Within DD-RSH-CAM, Re on C's site in 3C-SiC (F-43m) is found to have a 0–0 transition energy for electron capture starting from charge state +2 of 1.59 eV, a reorganization energy for electron capture by the q = +2 defect of 0.30 eV, a ⟨ħω⟩ (e⁻ capture, initial q = +2) of 75 meV, a Huang–Rhys factor (lower bound) for electron capture in the +2 charge state of 4.1, a classical NMP barrier (e⁻ capture, initial charge state +2) of 1.38 eV and an emission peak energy for radiative electron capture in charge state +2 of 1.29 eV.